r2SCAN+rVV10 run on GaN(10-10):NH2,H (one NH2 per top Ga, one H per top N) + 8.1 HF nm⁻², periodic surface cell, 0.99 nm² in area finished: mean net atomic charge (Bader) before modification, surface N that gains 1 added H neighbours = -1.31 e, average Bader charge on surface N atoms with 1 added H, after surface modification = -1.27 e
CCSD(T)//ωB97X-D3(BJ) run on gas-phase dissociative ionization e⁻ + AlMe2(OCH2CF3) → AlMe2 + OCH2CF3⁺ (rearranged) + 2 e⁻ (remark: not checked against measurements) finished: thermochemical threshold Eth(0 K) = 13.08 eV
HSE06 on r2SCAN geometries run on amorphous Ga-Zn-O with Ga:Zn = 1:2, Zn atom (bonded to 4 O; to 5 O without the defect; 2.66 Å from the defect) at an O vacancy (charge +2; the missing O was bonded to 1 Ga and 3 Zn; nearest metals Zn at 2.1 Å, Ga at 2.3 Å, Zn at 2.5 Å, Zn at 2.7 Å and Zn at 2.9 Å) (remark: such values missed their lab check; a learned potential made the glass; includes a lasting rearrangement of the glass; the sign means little, as η is near 1) finished: ⁶⁷Zn NMR quadrupolar coupling parameter C_Q = -25.5 MHz
r2SCAN meta-GGA run on monoclinic O2Zr, C–N defect pair (C_O–N_O), net charge +3, at the O lattice position having 3 Zr atoms 2.05 to 2.16 Å away finished: net atomic charge from Bader analysis for one Zr atom 2.2 Å from the center of the defect = 2.58 e, net atomic charge from Bader analysis for one O atom 2.5 Å from the center of the defect = -1.32 e, net atomic charge from Bader analysis for one Zr atom 2.6 Å from the center of the defect = 2.61 e, net atomic charge from Bader analysis for one O atom 2.6 Å from the center of the defect = -1.34 e, mean Bader charge per atom for 2 O atoms lying 2.7 Å from the defect center = -1.31 e, net atomic charge from Bader analysis for one O atom 2.8 Å from the center of the defect = -1.36 e
r2SCAN-D4/SMD//B3LYP-D4 run on the aqueous cleavage of the Si-H bond of SiH(NH2)2-H (a cluster model of hydrogen-rich nitride or polysilazane) by HF2⁻, 3 further explicit waters, etchant at 1 mol/L, associative path (remark: this method missed its lab check; the change with temperature is unreliable; probably overstates the barrier, as another protonated group would leave first) finished: log10 of the reaction rate per bond in 1/s from the Eyring equation at 80 °C with 1 M etchant = 0.4
LDA + Kubo-Greenwood on PBEsol geometries run on Al (Fm-3m), randomly distributed substitutional Zr on Al sites, 2.9 defects per 100 lattice sites, static lattice, directionally averaged finished: ρ_res = 14.4 uOhm cm, ρ_res/c (c = defect concentration) = 5.0 μΩ cm per % of sites
r2SCAN+rVV10//rev-vdW-DF2 run on the reaction HCOOH* → HCO* + OH* on Rh(111) precovered with 1.9 (EtCp) per nm², 1.57 nm² cell (remark: the same calculation in rev-vdW-DF2 missed its lab check on clean surfaces' barriers; any barrier to entering the layer is left out; the slab's lower magnetic state isn't used) finished: ETS relative to the gas-phase reactant = -0.48 eV
HSE06-D3(BJ)//r2SCAN+rVV10 run on hydroxylated α-Al2O3(0001) with 15.3 bridging OH per nm², reaction O-H* + TiI4 → O-TiI3* + HI (first ligand exchange), simulation box cross-sectional area: 1.37 nm2 finished: computed energy gap of the unreacted thin slab including surface states = 5.65 eV, pre-reaction HOMO level of the slab relative to E_vac = -6.32 eV, energy of the slab's lowest unoccupied state relative to the vacuum level before reaction = -0.67 eV, computed final-state band gap Eg of the thin slab (with surface states, without any gas-phase product) = 2.58 eV, energy of the slab's highest occupied state with respect to vacuum after reaction and desorption of any gaseous byproduct = -6.74 eV, vacuum-aligned lowest empty level of the slab after reaction and purge of any gaseous product = -4.15 eV
harmonic transition-state theory on rev-vdW-DF2 run on HCl* → Cl* + H* on Si-terminated Mo3Si(110) with 11.8 N/nm² precoverage, slab area 1.35 × 10⁻¹⁴ cm² per cell (remark: this method missed its lab check on clean surfaces' barriers; the layer has a lower arrangement that the search missed; the surface itself rearranges; counts from the reactant's rearranged layer; the top may be too high, as its layer is in a higher form than the reactant's; may include a further rebuilding of the surface; the barrier may be far too high, as the top wasn't joined to the reactant; any barrier to entering the layer is left out; no saddle, as the path falls straight to the products) finished: base-10 logarithm of the reaction probability per incident gas molecule at 300 °C, if not blocked by the layer = -3.8
HSE06 on r2SCAN geometries run on amorphous In-Zn-O with In:Zn = 2:1, O atom (bonded to 3 In and 1 Zn; 2.78 Å from the defect) at an O vacancy (charge +2; the missing O was bonded to 3 In and 1 Zn; nearest metals In at 2.3 Å, Zn at 2.4 Å, In at 2.7 Å, In at 2.8 Å and In at 3.0 Å) (remark: such values missed their lab check; a learned potential made the glass; includes a lasting rearrangement of the glass) finished: ¹⁷O quadrupole coupling C_Q (eQV_zz/h) = 0.72 MHz
RPBE//rev-vdW-DF2 run on the reaction SiH2Cl2* → SiH2Cl* + Cl* on Si-terminated PtSi(011) (axes b < a < c) precovered with 5.1 F per nm², 1.58 nm² cell (remark: not checked against measurements; the surface itself rearranges; the layer rearranges into a higher form than its reference, and a lower one may exist) finished: energy of reaction with all species adsorbed separately = 1.29 eV
r2SCAN-D4//ωB97X-D3(BJ) run on the gas-phase reaction MoH2Cp2 + Si(OCH3)(OSiH3)3 → MoH2(CH3O)Cp + Si(OSiH3)3(cyclo[CHCHCHCHCH]), second reactant: a molecular model of a methoxy group; surface modeled: silica (remark: not checked against measurements) finished: ΔH_rxn at 298 K = 216.2 kJ/mol
B2GP-PLYP-D3(BJ)//ωB97X-D3(BJ) run on gaseous MoS3, name: molybdenum trisulfide (remark: not checked against measurements; spin-contaminated; this method's vertical and adiabatic electronic energies are in an impossible order, so at least one is poor) finished: vertical ionization energy = 9.32 eV
ωB97X-D3(BJ) run on gaseous PH(NEtMe)2⁺, doublet, cation of: bis(ethylmethylamino)phosphine finished: zero-point vibrational energy (ZPVE) = 6.381 eV
r2SCAN on HSE06 geometries run on β-N4Si3 (P6_3/m), Hf–Hf defect pair (Hf_Si–Hf_Si), charge -1, spin 1/2, about C1 symmetry, nucleus: N with 2 Si at 1.67 to 1.68 Å and 1 Hf at 2.02 Å, 2.02 Å from the atom with the most spin (remark: in a test radical the isotropic part was over 25% off the all-electron value) finished: a_iso(¹⁴N) = 10.4 MHz, nitrogen-14 anisotropic hyperfine parameter (A∥ − a)/2 = 1.95 MHz
r2SCAN ΔSCF run on amorphous InGaZnO_x (In/Ga/Zn molar ratio 4/2/3), O atom (neighbours In at 2.00 Å (which has 5 O), In at 2.04 Å (5 O), In at 2.10 Å (5 O); 2.44 Å from the defect) at an O vacancy holding two H (charge 0; as two H on metals; the missing O was bonded to 1 In, 1 Ga and 2 Zn; nearest metals Ga at 1.6 Å, Zn at 1.9 Å, In at 2.5 Å, Zn at 2.7 Å and Zn at 3.4 Å) (remark: not checked against measurements; a learned potential made the glass) finished: O 1s core-level binding energy shift relative to the O average in the defect-free film = -0.53 eV
HSE06 ΔSCF on r2SCAN+rVV10 geometries run on amorphous HfO2 bearing 6.7 fluorine atoms per square nanometer, surface Hf atom (bonded to 7 O, and to Cl of the adsorbate; 3.8 Å below the adsorbate-free surface's top heavy atom) beside intact adsorbed BCl3, areal coverage of 0.84 per square nanometer (remark: its lab check passed, but had no case like this; one small patch, and a learned potential made the glass; the surface is metastable, as it has a lower form; less sure for a transition metal in a compound) finished: XPS chemical shift of Hf 4f7/2 from the substrate component = 0.71 eV
rev-vdW-DF2 run on SiH2CH3 adsorbate on tetragonal MoSi2(112) (Si termination) precovered with PF3 at 4.0 nm⁻², slab area 1.24 × 10⁻¹⁴ cm² per cell (remark: the surface itself rearranges; the layer rearranges into a lower form than its reference; an adsorbed state may be short-lived; the layer has a lower arrangement that the search missed; the search may have missed a lower arrangement of the layer) finished: shortest bond from adsorbate Si to surface Si = 2.37 Å, C-H bond length of the adsorbed species = 1.10 Å, C-Si bond length of the adsorbed species = 1.87 Å, Si-H bond length of the adsorbed species = 1.50 Å
r2SCAN-D4//ωB97X-D3(BJ) run on homogeneous gas-phase protolytic reaction between WCl4I and HI producing WCl3I2 and HCl (remark: the same calculation in ωB97M-V missed its lab check on transition metals' reaction enthalpies; strong spin-orbit coupling is left out) finished: ΔH_rxn at 298 K = 5.7 kJ/mol
PW6B95-D3(BJ)//ωB97X-D3(BJ) run on the reactant complex of the gas-phase reaction Hf(CH3O)(MeCp)2(CH3) + B(OH)(OSiH3)2 → Hf(OB(OSiH3)2)(CH3O)(MeCp)2 + CH4, singlet; second reactant: a molecular model of boron's hydroxyl; surface modeled: silica (remark: not checked against measurements) finished: enthalpy at 298 K with respect to the infinitely separated reactants = -72.8 kJ/mol
HSE06 on r2SCAN+rVV10 geometries run on Pca2₁ HfO2 with 6.25% Y on cation sites, compensated by vacancies on 1.56% of O sites, +2% biaxial strain relative to the polar phase's (111) plane, lowest-energy orientation for this phase, one Hf30Y2O63 SQS cell (remark: not checked against measurements) finished: energy relative to the polar orthorhombic Pca2_1 film = 0.0 meV per formula unit
rev-vdW-DF2 run on the reaction AlCl3* → AlCl2* + Cl* on Al/Sc-terminated Al3Sc(111) precovered with 7.7 Br per nm², 1.16 nm² cell (remark: this method missed its lab check on clean surfaces' barriers; the saddle has no imaginary mode on a rigid slab) finished: activation barrier relative to the adsorbed reactant = 1.18 eV, ETS relative to the gas-phase reactant = 0.57 eV
r2SCAN+rVV10 run on P21/c ZrO2 with 12.5% of the cations replaced by La and 6.25% by W, σ = 0, single SQS configuration, Zr26La4W2O64 (remark: the monoclinic phase is strongly distorted) finished: ⟨ε^S⟩, static relative permittivity = 29.7, ε_min^S (static, smallest principal value) = 19.6, intermediate principal static dielectric constant at constant strain = 30.4, largest principal static relative permittivity ε^S = 39.0
LAK on r2SCAN geometries run on amorphous InGaZnO_x (In/Ga/Zn molar ratio 1/4/1), O atom (bonded to 2 In and 2 Ga at 1.87 to 2.44 Å), pristine, quenched model 6 (remark: such values missed their lab check; a learned potential made the glass) finished: ¹⁷O quadrupole coupling C_Q (eQV_zz/h) = 2.87 MHz
rev-vdW-DF2 run on CO2 adsorbed on Al-terminated D023-ZrAl3(110) finished: shortest O–Al bond length between adsorbate and surface = 1.86 Å, shortest C–Al bond length between adsorbate and surface = 2.37 Å, shortest C–Zr bond length between adsorbate and surface = 2.47 Å, O-C bond length of the adsorbed species = 1.31 Å
RPBE//r2SCAN+rVV10 run on Ge(100)-(2×1):H (one H on each dimer atom) with 4.7 H per nm² replaced by Br, periodic surface cell, 1.28 nm² in area (remark: r2SCAN+rVV10 missed its lab check on level shifts) finished: shift of the vacuum level from the unmodified surface, relative to the potential deep in the slab = 1.03 eV
r2SCAN+rVV10 on r2SCAN geometries run on one Co interstitial in phosphorus-doped silica glass with one P per eight Si, charge +3, Fermi level at the gap centre, ⟨lowest-energy site⟩ averaged over the simulation cells (remark: not checked against measurements; the glass is a bond-switching model; charge or spin leaves the guest in some cells; an electronic state is unsure) finished: solution energy referenced to bulk Co = 7.18 eV, solution energy relative to an isolated Co atom = 2.29 eV
harmonic transition-state theory on RPBE//rev-vdW-DF2 run on elementary step AlH(CH3)2* → Al(CH3)2* + H* on the Al/Cu-terminated θ-CuAl2(101) surface (remark: it probably has a faster way to split) finished: log10(kf/s⁻¹) at 200 °C = 12.5, log10(kf/s⁻¹) at 300 °C = 12.7, log10(kf/s⁻¹) at 400 °C = 12.9, log10(k_rev/s⁻¹) at 300 °C, per site at unit coverages = 10.5, reactive sticking coefficient at 300 °C (log10) = 0.0
harmonic transition-state theory on rev-vdW-DF2 run on the reaction CoCp(CO)2* → Co(cyclo[CCHCHCHCH])(CO)2* + H* on Co/Si-terminated CoSi(100) precovered with 6.4 Cl per nm², 1.56 nm² cell (remark: this method missed its lab check on clean surfaces' barriers; any barrier to entering the layer is left out; may be too fast, as any rise to the separated fragments isn't counted) finished: base-10 logarithm of the reaction probability per incident gas molecule at 300 °C, if not blocked by the layer = -1.0
r2SCAN meta-GGA run on Si dangling bond (backed by two O and one Si) with P in place of the Si near the interface of SiO2 on Si(001) (model 2), a-SiO2 side of interface 1, d = 0.9 Å (remark: one site in one model; shallow levels aren't counted) finished: charge state stable for all Fermi levels in the Si band gap = 0.00 e
HSE06 on r2SCAN geometries run on amorphous InGaZnO_x (In/Ga/Zn molar ratio 5/1/6), Ga atom (bonded to 4 O; 3.90 Å from the defect) at an O vacancy (charge 0; the missing O was bonded to 1 In and 3 Zn; nearest metals In at 1.8 Å, Zn at 1.9 Å, Zn at 2.1 Å, Zn at 2.7 Å and Zn at 3.7 Å) (remark: such values missed their lab check; a learned potential made the glass; the sign means little, as η is near 1) finished: nuclear quadrupole coupling constant C_Q of ⁷¹Ga = -18.4 MHz
r2SCAN-D4/SMD//B3LYP-D4 run on aqueous cleavage of the Hf-O bond in Hf(OH)3-OY(OH)2(H2O) (cluster model of doped or mixed HfO2) by HF2⁻, 3 additional explicit waters, etchant concentration 1 mol/L, via initial coordination of the entering group to the metal (remark: this method missed its lab check; the metal has fewer neighbors than in many solids, so may react far more easily than its film; the metal may hold too few waters; ωB97M-V's barriers on metals are below measured ones; forms with a further bridge, which can be much lower, were left out) finished: free energy of activation ΔG_act (25 °C, max. rise from reactants or any prior minimum) = 64.5 kJ/mol, log10 of the reaction rate per bond in 1/s from the Eyring equation at 25 °C with 1 M etchant = 1.5